DFT results

PBE0@PBE gives K2PtSeS (Pmmm) a calculated smallest valence-to-conduction band gap at the same k-point of 3.501 eV.